First-principles data

| Compound | Space group | Method | Result |
|---|---|---|---|
| sodium zinc oxide (Na2Zn2O3) | No. 14 | the study of doping limits (r2SCAN, against HSE06's band edges) | n-type doping limit below the conduction-band bottom -0.38 eV; p-type doping limit above the valence-band top 0.42 eV |
| lithium indium oxide (Li4In2O5) | No. 65 | the study of doping limits (r2SCAN, against HSE06's band edges) | n-type doping limit below the conduction-band bottom 0.51 eV; p-type doping limit above the valence-band top 0.78 eV |
| thallium hexachlorostannate (Tl2SnCl6) | No. 225 | the study of doping limits (r2SCAN+rVV10, against HSE06's band edges) | n-type doping limit below the conduction-band bottom 0.00 eV |
| Cs2SiTe3 | C2/m | the study of doping limits (r2SCAN, against HSE06's band edges) | n-type doping limit below the conduction-band bottom -0.06 eV |